Relaxed structures from a DFT study of these cases:
- an O dangling bond (backed by one Si) with added H near the interface of SiO2 on 3C-SiC(001)
- an O dangling bond (backed by one Si) near the interface of SiO2 on 3C-SiC(001)

They can include metastable forms and reference structures, such as a clean host or a free molecule. Learned potentials proposed many of the starting structures, and made any amorphous part.

A periodic cell (C78H5O73Si115, charge +1), relaxed in r2SCAN:
271
Lattice="11.1075 0 0 0 11.1075 0 -0.1106 0.0159 25.7535" pbc="T T T"
O 9.476 8.004 -0.002
O 4.95 9.205 0.002
Si 0.58 4.414 0.532
Si 7.907 4.896 0.542
Si 3.504 5.714 0.479
Si 5.78 7.934 0.588
Si 8.615 9.258 0.59
Si 6.671 1.007 0.74
Si 2.732 1.557 0.683
Si 11.002 0.11 0.82
Si 9.398 2.445 0.803
Si 5.17 3.371 0.815
Si 10.237 6.869 0.831
Si 1.497 8.876 0.754
Si 4.204 10.295 0.894
C 2.08 5.072 1.562
C 4.61 6.846 1.588
C 6.484 4.305 1.716
C 7.207 8.574 1.654
C 1.276 0.948 1.756
C 8.058 1.684 1.825
C 3.833 2.536 1.812
C 10.654 3.431 1.757
C 8.93 5.943 1.753
C 0.41 7.772 1.801
C 9.717 10.273 1.766
C 5.512 0.053 1.866
C 2.879 9.455 1.858
Si 2.93 3.846 2.799
Si 5.539 5.592 2.754
Si 1.276 6.417 2.781
Si 8.04 7.258 2.791
Si 3.763 8.101 2.808
Si 8.888 0.415 2.895
Si 4.668 1.305 2.947
Si 0.424 2.199 2.864
Si 7.261 3.02 2.884
Si 9.792 4.702 2.87
Si 10.608 9.009 2.888
Si 6.387 9.842 2.85
Si 2.08 10.747 2.922
C 10.22 1.305 3.924
C 4.236 4.729 3.86
C -0.016 5.574 3.902
C 6.773 6.437 3.899
C 2.526 7.245 3.91
C 9.324 8.117 3.914
C 5.075 8.964 3.897
C 3.37 0.461 3.996
C 5.959 2.18 3.97
C 1.682 3.034 3.951
C 8.526 3.864 3.966
C 0.785 9.873 3.959
C 7.636 10.672 3.976
Si 11.054 0.036 5.047
Si 6.795 0.87 5.048
Si 9.372 2.579 5.04
Si 5.082 3.462 5.016
Si 0.822 4.304 5.03
Si 7.644 5.158 5.015
Si 3.386 5.987 5.002
Si 10.211 6.849 5.002
Si 5.928 7.703 5.011
Si 1.661 8.554 5.008
Si 8.492 9.395 5.041
Si 4.229 10.253 5.028
Si 2.52 1.749 5.059
C 5.508 0.008 6.119
C 1.234 0.887 6.129
C 8.086 1.721 6.115
C 3.808 2.601 6.12
C 10.649 3.443 6.122
C 6.363 4.308 6.1
C 2.104 5.15 6.108
C 8.932 6.003 6.104
C 4.65 6.852 6.098
C 0.381 7.706 6.091
C 7.21 8.547 6.119
C 2.939 9.408 6.104
C 9.779 10.264 6.111
Si 8.934 0.436 7.202
Si 4.656 1.302 7.206
Si 0.385 2.161 7.225
Si 7.223 3.013 7.186
Si 2.948 3.873 7.21
Si 9.784 4.723 7.208
Si 5.505 5.579 7.193
Si 1.238 6.431 7.193
Si 8.079 7.278 7.21
Si 3.79 8.13 7.197
Si 10.643 8.988 7.195
Si 6.367 9.835 7.211
Si 2.084 10.699 7.207
C 3.362 0.451 8.298
C 10.208 1.285 8.293
C 5.952 2.157 8.273
C 1.668 3.023 8.308
C 8.5 3.853 8.284
C 4.225 4.73 8.283
C -0.036 5.583 8.294
C 6.785 6.416 8.283
C 2.501 7.294 8.284
C 9.376 8.138 8.292
C 5.071 8.985 8.289
C 0.802 9.843 8.293
C 7.666 10.687 8.287
Si 11.051 0.006 9.4
Si 6.82 0.871 9.357
Si 2.515 1.741 9.399
Si 9.353 2.56 9.376
Si 5.092 3.443 9.355
Si 0.81 4.305 9.396
Si 7.636 5.131 9.368
Si 3.35 6.012 9.363
Si 10.229 6.867 9.396
Si 5.931 7.698 9.367
Si 1.645 8.569 9.394
Si 8.535 9.417 9.391
Si 4.215 10.27 9.379
C 5.532 0.028 10.409
C 8.93 5.986 10.423
C 4.62 6.851 10.442
C 7.249 8.538 10.423
C 1.204 0.875 10.477
C 8.099 1.693 10.482
C 3.826 2.619 10.455
C 10.626 3.415 10.455
C 6.359 4.263 10.468
C 2.08 5.195 10.482
C 0.391 7.741 10.533
C 2.909 9.419 10.485
C 9.801 10.263 10.543
Si 4.699 1.312 11.493
Si 2.959 3.926 11.536
Si 9.752 4.695 11.498
Si 5.478 5.573 11.513
Si 8.095 7.248 11.515
Si 6.391 9.833 11.45
Si 8.945 0.437 11.648
Si 0.365 2.157 11.578
Si 7.237 2.958 11.556
Si 1.223 6.459 11.634
Si 3.77 8.122 11.551
Si 2.062 10.728 11.567
Si 10.649 8.995 11.691
C 3.404 0.492 12.523
C 6.772 6.418 12.532
C 5.105 9.006 12.49
C 1.705 3.027 12.557
C 8.475 3.853 12.614
C 10.998 5.542 12.582
C 7.631 10.617 12.617
C 5.985 2.098 12.68
C 4.212 4.771 12.686
C 9.356 8.044 12.725
C 10.186 1.341 12.828
C 2.503 7.296 12.824
C 0.809 9.927 12.823
Si 5.988 7.761 13.535
Si 4.252 10.293 13.504
Si 2.675 1.827 13.597
Si 0.787 4.265 13.584
Si 7.491 5.084 13.612
Si 6.637 0.624 13.716
Si 5.09 3.435 13.658
Si 8.367 9.276 13.741
Si 9.431 2.809 13.836
Si 9.961 6.559 13.76
Si 0.205 0.28 13.95
Si 3.616 6.149 13.893
Si 1.868 8.775 13.867
O 3.863 2.63 14.432
O 10.755 3.518 14.449
O 6.286 4.285 14.432
O 4.882 7.038 14.427
O 3.184 9.549 14.43
O 5.335 11.04 14.416
O 1.554 1.071 14.48
H 1.714 4.89 14.483
O 8.638 5.856 14.454
O 7.098 8.505 14.46
H 9.22 9.768 14.809
O 7.541 0.613 15.054
O 10.874 6.58 15.087
O 8.566 2.806 15.237
O 1.185 8.596 15.323
O 10.663 0.065 15.445
O 3.204 5.741 15.421
Si 7.897 1.679 16.189
Si 0.444 7.494 16.205
Si 10.547 0.762 16.903
Si 2.647 5.586 16.915
O 6.566 2.058 17.016
O 0.192 2.189 16.954
O 2.099 4.067 16.968
H 5.887 9.61 16.957
O 1.428 6.629 17.146
O 10.443 8.179 17.123
O 8.981 1.057 17.197
Si 1.153 3.111 17.84
O 5.909 9.565 17.917
O 5.691 4.255 17.991
O 3.696 5.879 18.114
O -0.038 10.915 18.106
O 6.104 6.901 18.194
Si 6.076 2.743 18.391
O 8.237 8.358 18.391
Si 9.745 7.866 18.535
O 2.117 2.043 18.602
Si 5.208 5.648 18.645
Si 6.656 8.346 18.664
O 0.314 4.075 18.843
O 9.788 6.273 18.844
O 4.782 1.989 19.085
O 7.355 2.763 19.384
O 10.519 8.813 19.636
Si 10.568 10.439 19.56
Si 3.288 2.201 19.681
Si 10.514 5.101 19.693
O 9.083 10.984 19.851
O 3.175 3.693 20.263
O 5.402 5.509 20.251
O 6.439 8.571 20.262
O 9.423 4.159 20.433
O 0.413 0.044 20.696
Si 8.152 3.2 20.72
O 0.319 5.954 20.731
O 6.654 0.033 20.874
O 2.032 8.23 20.869
O 2.823 1.255 20.955
O 4.299 9.752 21.124
Si 8.24 0.279 21.159
Si 5.911 9.732 21.252
Si 1.476 6.793 21.443
O 8.583 1.831 21.491
O 2.813 5.889 21.486
Si 1.612 0.477 21.646
O 7.146 4.003 21.671
Si 3.194 4.364 21.721
Si 5.899 5.005 21.703
Si 3.027 9.092 21.852
O 4.648 4.218 22.381
O 8.722 10.412 22.392
O 2.154 10.336 22.468
O 6.308 6.253 22.6
O 2.09 3.659 22.673
O 6.334 9.486 22.805
O 0.877 1.491 22.957
O 1.084 7.048 23.006
O 3.46 8.143 23.08
O 8.213 7.813 23.311
H 0.112 1.041 23.365
Si 7.871 9.401 23.357
Si 1.495 2.891 23.911
Si 7.124 6.742 23.884
Si 2.355 7.351 23.973
O 2.902 6.038 24.695
O 0.41 3.637 24.799
O 7.732 5.592 24.816
O 6.068 7.367 24.909
O 8.106 9.892 24.878
O 2.495 2.361 25.005
O 2.016 8.247 25.217
H 7.035 0.245 25.388
O 3.335 0.286 25.743
O 10.098 1.284 25.698
O 5.77 2.231 25.701
O 8.53 3.57 25.684
O 4.337 4.513 25.7
O 10.895 5.788 25.69
O 0.541 10.088 25.727

A periodic cell (C78H5O73Si115, net moment 1 μB), relaxed in r2SCAN:
271
Lattice="11.1075 0 0 0 11.1075 0 -0.1106 0.0159 25.7535" pbc="T T T"
O 9.469 7.991 0.013
O 4.946 9.198 0.017
Si 0.572 4.374 0.496
Si 3.503 5.708 0.483
Si 7.896 4.888 0.552
Si 5.773 7.925 0.598
Si 8.61 9.245 0.601
Si 2.716 1.564 0.664
Si 10.991 0.103 0.816
Si 6.668 1.002 0.754
Si 9.387 2.437 0.818
Si 5.16 3.36 0.827
Si 10.236 6.85 0.832
Si 1.491 8.864 0.758
Si 4.194 10.293 0.898
C 2.073 5.06 1.56
C 4.606 6.838 1.605
C 6.475 4.296 1.733
C 7.201 8.562 1.669
C 1.269 0.938 1.761
C 8.046 1.68 1.848
C 3.826 2.524 1.821
C 10.645 3.425 1.768
C 8.924 5.933 1.764
C 0.406 7.756 1.81
C 9.71 10.259 1.779
C 5.505 0.044 1.877
C 2.873 9.447 1.867
Si 2.922 3.837 2.797
Si 5.531 5.584 2.763
Si 1.272 6.4 2.778
Si 8.035 7.247 2.798
Si 3.757 8.094 2.814
Si 8.881 0.405 2.901
Si 0.417 2.19 2.862
Si 7.253 3.013 2.897
Si 9.789 4.69 2.874
Si 10.602 8.996 2.89
Si 6.38 9.833 2.857
Si 2.07 10.742 2.921
Si 4.659 1.297 2.952
C 10.214 1.296 3.935
C 4.228 4.72 3.871
C 11.087 5.565 3.912
C 6.769 6.428 3.912
C 2.519 7.235 3.918
C 9.319 8.107 3.926
C 5.069 8.956 3.909
C 3.362 0.451 4.005
C 5.949 2.171 3.984
C 1.675 3.025 3.958
C 8.52 3.857 3.979
C 0.779 9.863 3.967
C 7.629 10.662 3.989
Si 9.367 2.57 5.046
Si 5.073 3.454 5.023
Si 0.816 4.295 5.034
Si 7.639 5.15 5.023
Si 3.379 5.979 5.006
Si 10.207 6.839 5.008
Si 5.922 7.695 5.018
Si 1.655 8.544 5.01
Si 8.487 9.385 5.047
Si 4.222 10.245 5.034
Si 11.049 0.027 5.05
Si 6.788 0.861 5.055
Si 2.513 1.741 5.062
C 1.228 0.878 6.138
C 8.08 1.713 6.125
C 3.8 2.592 6.131
C 10.644 3.434 6.133
C 6.356 4.3 6.111
C 2.097 5.142 6.118
C 8.927 5.995 6.115
C 4.644 6.843 6.109
C 0.375 7.697 6.101
C 7.204 8.538 6.13
C 2.933 9.399 6.114
C 9.774 10.255 6.121
C 5.501 11.107 6.13
Si 8.928 0.428 7.209
Si 4.65 1.294 7.213
Si 0.38 2.152 7.231
Si 7.217 3.005 7.194
Si 2.941 3.865 7.217
Si 9.779 4.714 7.215
Si 5.499 5.571 7.201
Si 1.233 6.423 7.2
Si 8.074 7.269 7.218
Si 3.784 8.123 7.204
Si 10.638 8.979 7.202
Si 6.361 9.828 7.219
Si 2.079 10.691 7.213
C 3.356 0.443 8.308
C 10.202 1.277 8.304
C 5.947 2.149 8.284
C 1.662 3.015 8.319
C 8.495 3.845 8.295
C 4.22 4.722 8.293
C 11.066 5.575 8.305
C 6.779 6.408 8.294
C 2.495 7.286 8.294
C 9.372 8.13 8.303
C 5.066 8.977 8.3
C 0.796 9.835 8.303
C 7.661 10.68 8.298
Si 6.816 0.864 9.366
Si 2.509 1.733 9.408
Si 9.348 2.553 9.385
Si 5.087 3.435 9.364
Si 0.804 4.297 9.405
Si 7.631 5.123 9.377
Si 3.345 6.004 9.371
Si 10.225 6.859 9.405
Si 5.926 7.691 9.376
Si 1.64 8.561 9.402
Si 8.53 9.41 9.399
Si 4.209 10.263 9.388
Si 11.046 11.106 9.409
C 5.527 0.021 10.418
C 8.925 5.978 10.433
C 7.245 8.531 10.433
C 1.199 0.868 10.488
C 8.094 1.686 10.493
C 3.82 2.612 10.465
C 10.621 3.406 10.467
C 6.355 4.256 10.478
C 2.075 5.188 10.491
C 4.615 6.844 10.452
C 0.386 7.734 10.543
C 2.904 9.412 10.495
C 9.796 10.256 10.554
Si 4.694 1.306 11.503
Si 2.953 3.919 11.546
Si 9.747 4.687 11.509
Si 5.473 5.566 11.522
Si 8.091 7.242 11.524
Si 6.387 9.827 11.46
Si 0.359 2.149 11.59
Si 7.233 2.951 11.567
Si 1.218 6.452 11.643
Si 3.765 8.115 11.56
Si 2.056 10.722 11.578
Si 8.941 0.431 11.66
Si 10.645 8.989 11.701
C 3.4 0.486 12.533
C 6.768 6.411 12.54
C 5.1 8.999 12.498
C 1.699 3.02 12.567
C 8.471 3.845 12.625
C 10.994 5.536 12.592
C 7.626 10.611 12.628
C 5.981 2.091 12.69
C 4.207 4.765 12.695
C 9.352 8.038 12.735
C 10.181 1.333 12.843
C 2.499 7.29 12.831
C 0.804 9.922 12.834
Si 5.986 7.755 13.542
Si 4.247 10.286 13.513
Si 2.671 1.821 13.607
Si 0.783 4.26 13.595
Si 7.487 5.077 13.621
Si 6.634 0.619 13.731
Si 5.086 3.43 13.667
Si 9.959 6.554 13.772
Si 8.365 9.271 13.751
Si 9.425 2.801 13.852
Si 3.611 6.144 13.904
Si 1.862 8.768 13.877
Si 0.198 0.274 13.973
O 3.859 2.624 14.439
O 6.281 4.281 14.44
O 4.879 7.032 14.432
O 3.18 9.541 14.437
O 5.33 11.033 14.424
O 1.553 1.064 14.49
O 10.75 3.513 14.458
H 1.713 4.885 14.49
O 8.634 5.851 14.462
O 7.096 8.499 14.466
H 9.219 9.767 14.817
O 7.536 0.611 15.069
O 10.873 6.576 15.095
O 8.559 2.799 15.249
O 1.176 8.592 15.328
O 3.197 5.742 15.427
O 10.664 0.063 15.469
Si 7.893 1.673 16.213
Si 0.438 7.493 16.22
Si 10.553 0.753 16.941
O 2.08 4.065 16.946
Si 2.639 5.577 16.924
O 6.561 2.053 17.035
O 0.192 2.186 16.969
H 5.884 9.621 16.98
O 10.435 8.18 17.128
O 8.98 1.047 17.211
O 1.43 6.633 17.151
Si 1.154 3.116 17.858
O 5.907 9.576 17.939
O 5.701 4.268 17.967
O 3.691 5.862 18.118
O -0.031 10.901 18.131
O 6.085 6.916 18.192
Si 6.069 2.758 18.408
O 8.232 8.361 18.382
O 2.133 2.068 18.606
Si 5.21 5.647 18.645
Si 9.742 7.88 18.551
Si 6.655 8.351 18.679
O 0.319 4.124 18.822
O 9.778 6.286 18.855
O 4.778 2.028 19.11
O 7.361 2.797 19.381
H 10.489 2.017 19.637
O 10.525 8.808 19.647
Si 10.61 10.442 19.618
Si 3.274 2.18 19.735
Si 10.519 5.124 19.708
O 9.105 10.966 19.881
O 5.421 5.493 20.242
O 3.126 3.662 20.34
O 6.455 8.562 20.277
O 9.426 4.18 20.445
Si 8.157 3.208 20.73
O 0.332 5.976 20.732
O 0.459 11.107 20.741
O 6.667 0.021 20.882
O 2.842 1.176 20.935
O 2.031 8.252 20.878
O 4.309 9.74 21.114
Si 8.253 0.273 21.18
Si 5.912 9.728 21.262
O 2.848 5.913 21.443
Si 1.504 6.806 21.441
O 8.562 1.834 21.494
O 7.152 4.012 21.682
Si 5.895 5.002 21.707
Si 1.59 0.538 21.77
Si 3.168 4.381 21.779
Si 3.02 9.128 21.862
O 4.65 4.229 22.39
O 8.711 10.4 22.411
O 2.181 10.346 22.514
O 6.306 6.257 22.599
O 2.084 3.836 22.818
O 6.327 9.475 22.818
O 0.99 1.544 22.916
O 1.113 7.034 23.01
O 3.475 8.155 23.077
O 8.209 7.805 23.33
Si 7.864 9.394 23.368
Si 1.444 2.803 23.86
Si 7.114 6.736 23.89
Si 2.379 7.362 23.969
O 2.952 6.068 24.704
O 0.378 3.571 24.813
O 7.718 5.583 24.828
O 6.061 7.356 24.923
O 8.08 9.873 24.898
O 2.47 2.397 25.032
O 2.011 8.239 25.224
H 7.046 0.243 25.407
O 3.331 0.284 25.749
O 10.057 1.266 25.738
O 5.767 2.223 25.715
O 8.51 3.56 25.705
O 4.344 4.511 25.716
O 10.886 5.768 25.692
O 0.528 10.067 25.749

A periodic cell (C78H5O73Si115, charge +1), relaxed in r2SCAN:
271
Lattice="11.1075 0 0 0 11.1075 0 -0.1106 0.0159 25.7535" pbc="T T T"
O 9.465 7.998 -0.001
O 4.935 9.201 0.011
Si 0.571 4.398 0.522
Si 3.515 5.716 0.489
Si 7.895 4.89 0.567
Si 5.768 7.93 0.597
Si 8.607 9.253 0.594
Si 2.72 1.564 0.687
Si 10.99 0.116 0.823
Si 6.671 1.006 0.762
Si 9.387 2.447 0.825
Si 5.163 3.361 0.832
Si 10.229 6.863 0.836
Si 1.475 8.871 0.762
Si 4.193 10.297 0.9
C 2.076 5.073 1.56
C 4.61 6.842 1.607
C 6.475 4.3 1.737
C 7.199 8.569 1.66
C 1.268 0.947 1.767
C 3.829 2.529 1.829
C 10.646 3.434 1.774
C 8.923 5.942 1.767
C 0.396 7.768 1.816
C 9.706 10.268 1.773
C 5.504 0.049 1.877
C 8.047 1.688 1.852
C 2.87 9.447 1.859
Si 2.924 3.845 2.804
Si 5.533 5.588 2.77
Si 1.269 6.412 2.785
Si 8.033 7.255 2.801
Si 3.757 8.098 2.817
Si 8.881 0.411 2.905
Si 0.417 2.198 2.871
Si 7.253 3.018 2.905
Si 9.787 4.699 2.882
Si 10.596 9.006 2.896
Si 6.379 9.838 2.859
Si 2.069 10.744 2.925
Si 4.66 1.3 2.96
C 10.214 1.301 3.937
C 4.229 4.726 3.874
C 11.087 5.572 3.915
C 6.769 6.435 3.914
C 2.519 7.242 3.92
C 9.315 8.114 3.928
C 5.068 8.961 3.908
C 3.361 0.454 4.006
C 5.95 2.175 3.988
C 1.676 3.032 3.961
C 8.521 3.863 3.982
C 0.777 9.869 3.968
C 7.629 10.667 3.989
Si 5.074 3.459 5.027
Si 0.817 4.302 5.039
Si 7.64 5.156 5.028
Si 3.379 5.985 5.011
Si 10.206 6.846 5.012
Si 5.922 7.7 5.022
Si 1.654 8.55 5.015
Si 4.222 10.249 5.038
Si 11.049 0.033 5.055
Si 6.789 0.865 5.059
Si 2.514 1.746 5.066
Si 9.367 2.575 5.05
Si 8.486 9.391 5.052
C 5.501 0.004 6.133
C 1.228 0.883 6.141
C 8.081 1.717 6.128
C 3.801 2.596 6.133
C 10.645 3.439 6.135
C 6.357 4.305 6.114
C 2.098 5.147 6.12
C 8.928 6 6.118
C 4.644 6.848 6.111
C 0.376 7.703 6.103
C 7.204 8.543 6.132
C 2.933 9.403 6.116
C 9.774 10.26 6.124
Si 8.93 0.433 7.213
Si 4.651 1.298 7.216
Si 0.381 2.157 7.235
Si 7.218 3.01 7.197
Si 2.942 3.869 7.22
Si 9.78 4.719 7.218
Si 5.499 5.575 7.204
Si 1.233 6.428 7.203
Si 8.074 7.274 7.221
Si 3.785 8.127 7.207
Si 10.638 8.985 7.205
Si 6.362 9.832 7.222
Si 2.08 10.696 7.216
C 3.358 0.447 8.31
C 10.204 1.281 8.307
C 5.948 2.153 8.286
C 1.664 3.019 8.322
C 8.496 3.849 8.297
C 4.22 4.726 8.296
C 11.067 5.579 8.307
C 6.781 6.412 8.296
C 2.496 7.29 8.296
C 9.373 8.134 8.305
C 5.067 8.981 8.302
C 0.798 9.84 8.306
C 7.662 10.683 8.3
Si 6.817 0.868 9.367
Si 2.511 1.737 9.41
Si 9.35 2.557 9.387
Si 5.089 3.439 9.366
Si 0.806 4.301 9.408
Si 7.634 5.127 9.379
Si 3.346 6.008 9.373
Si 10.226 6.863 9.407
Si 5.928 7.694 9.377
Si 1.641 8.564 9.404
Si 8.531 9.414 9.401
Si 4.211 10.266 9.389
Si 11.048 11.109 9.411
C 5.529 0.024 10.42
C 8.928 5.982 10.437
C 7.246 8.534 10.435
C 1.201 0.871 10.492
C 8.096 1.689 10.495
C 3.822 2.616 10.468
C 10.623 3.412 10.472
C 6.357 4.258 10.48
C 2.076 5.192 10.495
C 4.617 6.847 10.454
C 0.388 7.736 10.546
C 2.907 9.414 10.497
C 9.799 10.258 10.557
Si 4.696 1.308 11.503
Si 2.956 3.922 11.547
Si 9.75 4.693 11.513
Si 5.476 5.569 11.521
Si 8.092 7.244 11.525
Si 6.388 9.829 11.459
Si 0.364 2.154 11.59
Si 7.235 2.953 11.566
Si 1.22 6.455 11.647
Si 3.769 8.118 11.56
Si 2.062 10.723 11.577
Si 8.942 0.432 11.658
Si 10.646 8.989 11.701
C 3.402 0.488 12.536
C 6.769 6.414 12.543
C 5.102 9.003 12.502
C 1.702 3.026 12.573
C 8.472 3.848 12.627
C 10.996 5.543 12.604
C 7.628 10.612 12.629
C 5.984 2.093 12.694
C 4.211 4.766 12.696
C 9.353 8.039 12.74
C 10.184 1.333 12.845
C 2.504 7.291 12.836
C 0.81 9.916 12.836
Si 5.988 7.759 13.543
Si 4.25 10.29 13.516
Si 2.673 1.823 13.607
Si 0.784 4.263 13.6
Si 7.485 5.079 13.622
Si 6.636 0.618 13.727
Si 5.088 3.43 13.668
Si 8.364 9.272 13.75
Si 9.429 2.805 13.845
Si 9.954 6.557 13.78
Si 3.623 6.145 13.898
Si 1.872 8.766 13.88
Si 0.209 0.266 13.951
O 3.86 2.626 14.445
O 6.282 4.28 14.446
O 4.883 7.038 14.437
O 3.182 9.548 14.444
O 5.335 11.036 14.43
O 1.551 1.065 14.488
O 10.75 3.515 14.463
H 1.702 4.888 14.51
O 8.629 5.851 14.468
O 7.095 8.503 14.473
H 9.213 9.76 14.822
O 7.544 0.599 15.068
O 10.84 6.585 15.13
O 8.566 2.797 15.251
O 1.199 8.573 15.343
O 3.22 5.732 15.427
O 10.685 0.02 15.458
Si 7.905 1.665 16.198
Si 0.462 7.476 16.23
Si 10.57 0.761 16.885
O 0.245 2.163 16.913
Si 2.682 5.571 16.923
H 5.981 9.562 16.913
O 2.153 4.045 16.968
O 6.584 2.02 17.051
O 9.011 1.054 17.2
O 1.448 6.596 17.159
O 10.499 8.175 17.197
Si 1.197 3.083 17.813
O 5.738 4.252 17.949
O 6 9.558 17.874
O 3.731 5.857 18.127
O -0.028 10.949 18.147
O 6.129 6.898 18.222
Si 6.092 2.747 18.402
O 8.281 8.326 18.483
O 2.142 2.017 18.59
Si 5.249 5.623 18.647
Si 9.791 7.841 18.595
Si 6.683 8.343 18.682
O 0.31 4.024 18.79
O 9.848 6.261 18.919
O 4.792 2.029 19.115
O 7.37 2.771 19.403
Si 10.473 10.438 19.526
Si 3.285 2.182 19.703
Si 10.582 5.049 19.703
O 10.553 8.841 19.694
O 8.994 10.946 19.825
O 5.481 5.415 20.239
O 3.091 3.642 20.337
O 6.409 8.608 20.264
O 9.49 4.108 20.445
Si 8.198 3.182 20.726
O 0.451 5.838 20.718
O 0.195 0.333 20.788
O 2.059 8.158 20.808
O 6.58 0.065 20.894
O 2.823 1.154 20.903
H 10.622 0.988 21.068
O 4.247 9.778 21.114
Si 8.164 0.246 21.161
Si 5.85 9.743 21.268
O 8.669 1.775 21.436
Si 1.579 6.717 21.432
O 2.963 5.89 21.484
O 7.226 3.968 21.718
Si 5.939 4.932 21.713
Si 1.62 0.614 21.813
Si 3.222 4.34 21.785
Si 2.967 9.09 21.803
O 1.973 10.271 22.33
O 4.705 4.098 22.351
O 8.663 10.363 22.355
O 6.281 6.196 22.616
O 2.121 3.827 22.822
O 6.283 9.488 22.812
O 1 1.576 22.943
O 1.14 6.979 22.976
O 3.421 8.22 23.078
O 8.162 7.79 23.295
Si 7.822 9.374 23.362
Si 1.469 2.852 23.906
Si 7.089 6.716 23.897
Si 2.367 7.361 23.973
O 3.005 6.098 24.698
O 0.387 3.607 24.819
O 7.708 5.587 24.841
O 6.04 7.368 24.907
O 8.076 9.87 24.872
O 2.486 2.4 25.045
O 1.92 8.217 25.206
H 7.057 0.245 25.419
O 3.327 0.289 25.748
O 10.063 1.282 25.735
O 5.769 2.224 25.716
O 8.514 3.569 25.706
O 4.34 4.506 25.717
O 10.886 5.782 25.696
O 0.532 10.089 25.747
